Q: What does r2SCAN-L give for CaMn2NP in Cmcm?
A: The net magnetic moment is 0.49 μB/atom.

Q: What does SOGGA give for CoAg6Al in #123?
A: The net magnetic moment is 0.00 μB/atom.

Q: What does DFT (r2SCAN) give for VO2 in #63 (+1.5% (001) biaxial strain)?
A: The net magnetic moment is 0.33 μB/atom.

Task: estimate the HISS result for Mn5Si2Al in #139 (at the lattice parameters of Mn5Ga2Al).
Answer: net magnetic moment 2.11 μB/atom

Task: estimate the DFT (r2SCAN) result for Cr2NiAu in #123 (+1.2% uniaxial deformation along [110]).
Answer: net magnetic moment 0.00 μB/atom

Task: estimate the DFT-PBEsol result for NaMnSi2O6 pyroxene (magnetic ordering: ferromagnetic).
Answer: net magnetic moment 0.40 μB/atom

Q: What does LAK give for VWS3Se in #156?
A: The net magnetic moment is 0.16 μB/atom.

Q: What does vdW-DF2 give for Gd2CN2O2 in #164 (-0.8% (0001) biaxial strain)?
A: The net magnetic moment is 2.00 μB/atom.

Task: estimate the r2SCAN-L result for RuAg2Cu3 in P3m1.
Answer: net magnetic moment 0.14 μB/atom

Q: What does DFT (r2SCAN) give for Ni2MnFe in Pmm2?
A: The net magnetic moment is 1.84 μB/atom.

Q: What does hybrid DFT (HSE06) give for TiV3C2N2 in P-6m2?
A: The net magnetic moment is 0.46 μB/atom.

Q: What does OFR2 give for BaYFe2O5 in #123 (remark: not the ground state)?
A: The net magnetic moment is 0.90 μB/atom.

Q: What does DFT-PBEsol give for Ca2CrTaO6 in C2/m?
A: The net magnetic moment is 0.30 μB/atom.

Q: What does DFT (r2SCAN) give for GdCoAl5 in #123?
A: The net magnetic moment is 1.01 μB/atom.

Q: What does r2SCAN-L give for VCrMnGe in #216 (-2.4% uniaxial deformation along [110]) (remark: doubtful)?
A: The net magnetic moment is 0.50 μB/atom.

Q: What does HISS give for Fe13Ge3 in Pm-3m?
A: The net magnetic moment is 2.24 μB/atom.